Task: estimate the r2SCAN+SOC result for HfPd<sub>5</sub>Al<sub>4</sub> (P4/mmm, #123).
Answer: density of states within about 0.2 eV of the Fermi energy 0.483 states/eV per atom

Task: estimate the r2SCAN result for CrIn (Fd-3m, #227).
Answer: density of states within about 0.2 eV of the Fermi energy 0.464 states/eV per atom and Fermi velocity averaged over the Fermi surface 6.590 10⁵ m/s